At the r2SCAN meta-GGA level, B bound to the O vacancy in tetragonal RuO2 in P4_2/mnm, tetragonal (B next to 4 O) (remark: run without spin, though r2SCAN would give the crystal moments; rough, from a coarse k-mesh) shows a trace of the relaxation volume tensor of 6.0 Å^3.
According to r2SCAN meta-GGA, the Ta(Hf)–Mg(Hf) pair in orthorhombic HfO2 in Pca2_1, orthorhombic (in its lowest form at each charge) (remark: not checked against measurements) has a relaxation volume (charge state -1, electron reservoir at the VBM) of -1.7 Å^3, a relaxation volume in charge state -1 with the Fermi level at the conduction band minimum of -3.5 Å^3, a ∂E^f/∂ε_biax, (001) plane, tensile ε > 0, q = -1, EF = VBM of 53 meV/% and a linear coefficient of E_f(ε) for uniaxial stress in the [100] direction, ε > 0 in tension, charge state -1, εF at the VBM of 29 meV/%.
According to HSE06 hybrid DFT, Cu on Zn's site next to Si on Zn's site in wurtzite ZnO in P63mc (in its lowest form at each charge) (remark: not checked against measurements) has a relaxation volume (charge state +1, electron reservoir at the VBM) of 0.6 Å^3, a relaxation volume in charge state +1 with the Fermi level at the conduction band minimum of 3.2 Å^3, a ∂E^f/∂ε_biax, (001) plane, tensile ε > 0, q = +1, EF = VBM of -21 meV/%, a dE_f/dε for uniaxial stress ∥ [100] (ε > 0 in tension, q = +1, EF = E_VBM, min. over orientations) of -28 meV/% and a max. dE_f/dε over orientations (uniaxial stress ∥ [100], tensile ε > 0, q = +1, EF = E_VBM) of 9 meV/%.
According to DD-r2SCAN, the Hf(Si)–F(O) pair in α-quartz SiO2 in P3_221, trigonal (in its lowest form at each charge) (remark: not checked against measurements) has a relaxation volume (charge state +1, electron reservoir at the VBM) of 7.9 Å^3, a relaxation volume in charge state +1 with the Fermi level at the conduction band minimum of 28.5 Å^3, a ∂E^f/∂ε_biax, (001) plane, tensile ε > 0, q = +1, EF = VBM of -38 meV/%, a dE_f/dε for uniaxial stress ∥ [100] (ε > 0 in tension, q = +1, EF = E_VBM, min. over orientations) of -62 meV/% and a max. dE_f/dε over orientations (uniaxial stress ∥ [100], tensile ε > 0, q = +1, EF = E_VBM) of 31 meV/%.
According to DD-r2SCAN, the v(O)–Ge(Y) pair in cubic Y2O3 in Ia-3, cubic (in its lowest form at each charge) (remark: not checked against measurements) has a relaxation volume (charge state -1, electron reservoir at the VBM) of 2.1 Å^3, a relaxation volume in charge state -1 with the Fermi level at the conduction band minimum of -2.6 Å^3, a lowest (most negative or least positive) strain derivative of the formation energy among defect orientations, (001) biaxial tension, charge state -1, Fermi level at the valence band maximum of -34 meV/%, a biaxial strain coefficient of the defect formation energy ((001) plane, tensile positive), highest value over all orientations, charge state -1, Fermi energy at the valence-band edge of -10 meV/%, a dE_f/dε for uniaxial stress ∥ [110] (ε > 0 in tension, q = -1, EF = E_VBM, min. over orientations) of -60 meV/% and a max. dE_f/dε over orientations (uniaxial stress ∥ [110], tensile ε > 0, q = -1, EF = E_VBM) of 51 meV/%.
According to HSE06 hybrid DFT, the P(In)–Mg(In) pair in InP (in its lowest form at each charge) has a relaxation volume (charge state -1, electron reservoir at the VBM) of -14.8 Å^3, a relaxation volume in charge state -1 with the Fermi level at the conduction band minimum of -29.0 Å^3, a lowest (most negative or least positive) strain derivative of the formation energy among defect orientations, (001) biaxial tension, charge state -1, Fermi level at the valence band maximum of 55 meV/%, a biaxial strain coefficient of the defect formation energy ((001) plane, tensile positive), highest value over all orientations, charge state -1, Fermi energy at the valence-band edge of 62 meV/%, a dE_f/dε for uniaxial stress ∥ [110] (ε > 0 in tension, q = -1, EF = E_VBM, min. over orientations) of -3 meV/% and a max. dE_f/dε over orientations (uniaxial stress ∥ [110], tensile ε > 0, q = -1, EF = E_VBM) of 65 meV/%.
According to r2SCAN meta-GGA, the v(Cu)–F(i) pair in monoclinic CuAl in C2/m, monoclinic (vacancy on the 4i Cu site whose nearest neighbor is Al at 2.49 Å, cell with β = 125°) has a point-defect relaxation volume from a 240-site supercell calculation of 3.8 Å^3, a shortest defect–Al distance of 1.88 angstrom, a F defect to vacant-site-center distance of 1.57 angstrom and a Bader charge of the F defect atom of -1.07 e.
At the HSE06 hybrid DFT level, the Y(Hf)–La(Hf) pair in hafnon (HfSiO4) (in its lowest form at each charge) (remark: not checked against measurements) shows a relaxation volume (charge state +1, electron reservoir at the VBM) of 27.5 Å^3 and a relaxation volume in charge state +1 with the Fermi level at the conduction band minimum of 31.4 Å^3.
According to DD-r2SCAN, the H(i)–Sc(Hf) pair in ordered Hf0.5Zr0.5O2 in Pc, monoclinic (an ordered alloy, in its lowest form at each charge) (remark: not checked against measurements) has a relaxation volume in charge state 0 of 1.6 Å^3, a strain derivative of the formation energy in charge state 0 under tensile biaxial strain in the (001) plane of -14 meV/% and a strain derivative of the defect formation energy under uniaxial tension along [100], charge state 0 of -5 meV/%.
At the r2SCAN meta-GGA level, the Si(Ga)–Be(Ga) pair in GaAs (in its lowest form at each charge) shows a relaxation volume in charge state 0 of -15.6 Å^3, a lowest (most negative or least positive) strain derivative of the formation energy among defect orientations, (001) biaxial tension, q = 0 of 80 meV/%, a max. slope of formation energy vs. (001) biaxial tensile strain across orientational variants of the defect, charge 0 of 82 meV/% and a strain derivative of the defect formation energy under uniaxial tension along [110], charge state 0 of 40 meV/%.
According to HSE06 hybrid DFT, the La(Al)–Ca(Al) pair in alpha-Al2O3 in R-3c, rhombohedral (in its lowest form at each charge) (remark: not checked against measurements) has a relaxation volume (charge state -1, electron reservoir at the VBM) of 29.4 Å^3, a relaxation volume in charge state -1 with the Fermi level at the conduction band minimum of 21.2 Å^3, a ∂E^f/∂ε_biax, (001) plane, tensile ε > 0, q = -1, EF = VBM of -1071 meV/%, a dE_f/dε for uniaxial stress ∥ [100] (ε > 0 in tension, q = -1, EF = E_VBM, min. over orientations) of -400 meV/% and a max. dE_f/dε over orientations (uniaxial stress ∥ [100], tensile ε > 0, q = -1, EF = E_VBM) of -363 meV/%.
At the HSE06 hybrid DFT level, Ar(i) in cubic Sc2O3 (in the lowest form on its migration path) (remark: not checked against measurements) shows a relaxation volume in charge state 0 of 20.2 Å^3.
According to HSE06 hybrid DFT, the S(C)–O(C) pair in 4H-SiC (in its lowest form at each charge) (remark: not checked against measurements) has a relaxation volume in charge state 0 of 14.4 Å^3, a strain derivative of the formation energy in charge state 0 under tensile biaxial strain in the (001) plane of -531 meV/%, a lowest slope of formation energy vs. tensile strain among defect orientations, uniaxial stress along [100], charge 0 of -255 meV/% and a strain derivative of the defect formation energy for uniaxial stress along [100] (tensile strain positive), charge state 0, maximum over defect orientations of -126 meV/%.
According to DD-r2SCAN, Mg on Al's site next to a vacancy of Al in rhombohedral LaAlO3 in R-3c (in its lowest form at each charge) (remark: rough, as the host's stress is far from linear; not checked against measurements) has a relaxation volume (charge state -2, electron reservoir at the VBM) of 12.7 Å^3, a relaxation volume in charge state -2 with the Fermi level at the conduction band minimum of 15.4 Å^3, a ∂E^f/∂ε_biax, (001) plane, tensile ε > 0, q = -2, EF = VBM of -346 meV/%, a dE_f/dε for uniaxial stress ∥ [100] (ε > 0 in tension, q = -2, EF = E_VBM, min. over orientations) of -116 meV/% and a max. dE_f/dε over orientations (uniaxial stress ∥ [100], tensile ε > 0, q = -2, EF = E_VBM) of -43 meV/%.
At the r2SCAN meta-GGA level, interstitial I (I(i)) diffusion in cubic PtAl2 in Fm-3m, cubic (at rest I takes a site of Pt and pushes that atom out, at the highest saddle for diffusion in three dimensions, I next to 4 Pt and 4 Al, host Al displaced off the lattice sites) (remark: rough, from a coarse k-mesh) shows a trace of the relaxation volume tensor of 22.4 Å^3.
At the r2SCAN meta-GGA level, interstitial S in Mo3Si in Pm-3n (most stable site, S next to 1 Si and 4 Mo, host Si displaced off the lattice sites) (remark: rough, from a coarse k-mesh) shows a trace of the relaxation volume tensor of 20.2 Å^3.
According to r2SCAN meta-GGA, the v(Ge)–Bi(Ge) pair in Ge (in its lowest form at each charge) (remark: the spin is unsure) has a relaxation volume (charge state -1, electron reservoir at the VBM) of -4.4 Å^3, a relaxation volume in charge state -1 with the Fermi level at the conduction band minimum of -11.8 Å^3, a ∂E^f/∂ε_biax, (001) plane, tensile ε > 0, q = -1, EF = VBM of 25 meV/%, a dE_f/dε for uniaxial stress ∥ [110] (ε > 0 in tension, q = -1, EF = E_VBM, min. over orientations) of 8 meV/% and a max. dE_f/dε over orientations (uniaxial stress ∥ [110], tensile ε > 0, q = -1, EF = E_VBM) of 17 meV/%.
At the r2SCAN meta-GGA level, Ar bound to the Al vacancy in cubic Mo3Al in Pm-3n, cubic (Ar next to 12 Mo) (remark: rough, from a coarse k-mesh) shows a trace of the relaxation volume tensor of 6.1 Å^3.
According to HSE06 hybrid DFT, Al on Si's site next to C on N's site in beta-Si3N4 in P63/m (in its lowest form at each charge) (remark: not checked against measurements) has a relaxation volume (charge state +1, electron reservoir at the VBM) of 5.8 Å^3 and a relaxation volume in charge state +1 with the Fermi level at the conduction band minimum of 8.0 Å^3.
According to HSE06 hybrid DFT, S(i) in alpha-quartz GeO2 (in the lowest form on its migration path) (remark: a rival form or path lies close; not checked against measurements) has a relaxation volume (charge state +2, electron reservoir at the VBM) of 16.0 Å^3 and a relaxation volume in charge state +2 with the Fermi level at the conduction band minimum of 34.0 Å^3.
At the DD-r2SCAN level, the F(N)–Ca(Ga) pair in GaN (in its lowest form at each charge) (remark: not checked against measurements) shows a relaxation volume (charge state -1, electron reservoir at the VBM) of 14.0 Å^3, a relaxation volume in charge state -1 with the Fermi level at the conduction band minimum of 8.0 Å^3, a ∂E^f/∂ε_biax, (001) plane, tensile ε > 0, q = -1, EF = VBM of -167 meV/%, a dE_f/dε for uniaxial stress ∥ [100] (ε > 0 in tension, q = -1, EF = E_VBM, min. over orientations) of -92 meV/% and a max. dE_f/dε over orientations (uniaxial stress ∥ [100], tensile ε > 0, q = -1, EF = E_VBM) of -19 meV/%.
At the r2SCAN meta-GGA level, interstitial Cl in NbC in Fm-3m (another low site, Cl takes a site of C and pushes that atom out, Cl next to 6 Nb and 7 C, host C displaced off the lattice sites, 0.12 Å from the nearest ideal C site) (remark: rough, from a coarse k-mesh) shows a trace of the relaxation volume tensor of 23.5 Å^3.
At the DFT (PBEsol) level, interstitial Ni in zinc-blende ZnS in F-43m (in the lowest form on its migration path) (remark: not checked against measurements) shows a relaxation volume in charge state 0 of 6.3 Å^3.
At the DD-r2SCAN level, the Sc(Zr)–F(O) pair in monoclinic ZrO2 (in its lowest form at each charge) (remark: not checked against measurements) shows a relaxation volume (charge state +1, electron reservoir at the VBM) of -0.6 Å^3 and a relaxation volume in charge state +1 with the Fermi level at the conduction band minimum of -0.3 Å^3.
At the RPBE level, Y(Nb) in Nb (remark: the same calculation in PBEsol missed its lab check) shows a trace of the relaxation volume tensor of 10.3 Å^3, a formation energy sensitivity to equibiaxial tensile strain in the (110) plane, ∂E_form/∂ε of -55 meV/% and a ∂E_form/∂ε for [100] uniaxial loading with free lateral relaxation, tensile strain positive of -31 meV/%.
According to HSE06 hybrid DFT, a substitutional vanadium impurity at the Sn site in tetragonal rutile SnO2 (in its lowest form at each charge) (remark: not checked against measurements) has a relaxation volume in charge state 0 of -7.4 Å^3.
According to DD-r2SCAN, the Se(Si)–Al(Si) pair in Si (in its lowest form at each charge) has a relaxation volume (charge state +1, electron reservoir at the VBM) of 9.3 Å^3, a relaxation volume in charge state +1 with the Fermi level at the conduction band minimum of 6.6 Å^3, a ∂E^f/∂ε_biax, (001) plane, tensile ε > 0, q = +1, EF = VBM of -73 meV/%, a dE_f/dε for uniaxial stress ∥ [110] (ε > 0 in tension, q = +1, EF = E_VBM, min. over orientations) of -39 meV/% and a max. dE_f/dε over orientations (uniaxial stress ∥ [110], tensile ε > 0, q = +1, EF = E_VBM) of -29 meV/%.
At the r2SCAN meta-GGA level, W(i) in α-BeO (in the lowest form on its migration path) (remark: a rival form or path lies close; not checked against measurements) shows a relaxation volume (charge state +2, electron reservoir at the VBM) of 22.6 Å^3 and a relaxation volume in charge state +2 with the Fermi level at the conduction band minimum of 38.4 Å^3.
At the HSE06 hybrid DFT level, vanadium (V, which isn't a vacancy) on Ga's site in zinc-blende GaSb in F-43m (in its lowest form at each charge) (remark: not checked against measurements) shows a relaxation volume (charge state -1, electron reservoir at the VBM) of 5.3 Å^3, a relaxation volume in charge state -1 with the Fermi level at the conduction band minimum of -19.2 Å^3, a ∂E^f/∂ε_biax, (001) plane, tensile ε > 0, q = -1, EF = VBM of -20 meV/%, a dE_f/dε for uniaxial stress ∥ [110] (ε > 0 in tension, q = -1, EF = E_VBM, min. over orientations) of -24 meV/% and a max. dE_f/dε over orientations (uniaxial stress ∥ [110], tensile ε > 0, q = -1, EF = E_VBM) of 4 meV/%.
At the r2SCAN meta-GGA level, Ru(Ga) in GaP (in its lowest form at each charge) (remark: not checked against measurements) shows a relaxation volume (charge state +1, electron reservoir at the VBM) of -3.1 Å^3, a relaxation volume in charge state +1 with the Fermi level at the conduction band minimum of -6.1 Å^3, a ∂E^f/∂ε_biax, (001) plane, tensile ε > 0, q = +1, EF = VBM of 19 meV/% and a linear coefficient of E_f(ε) for uniaxial stress in the [110] direction, ε > 0 in tension, charge state +1, εF at the VBM of 9 meV/%.
According to r2SCAN meta-GGA, interstitial S (S(i)) diffusion in tetragonal WSi2 in I4/mmm, tetragonal (at the highest saddle for diffusion within the (001) plane, S next to 2 Si and 3 W) (remark: rough, from a coarse k-mesh) has a trace of the relaxation volume tensor of 24.7 Å^3.
According to r2SCAN meta-GGA, Be on Ga's site next to Cl on O's site in β-Ga2O3 in C2/m (in its lowest form at each charge) (remark: not checked against measurements) has a relaxation volume in charge state 0 of 1.2 Å^3, a strain derivative of the formation energy in charge state 0 under tensile biaxial strain in the (001) plane of 72 meV/% and a strain derivative of the defect formation energy under uniaxial tension along [100], charge state 0 of 31 meV/%.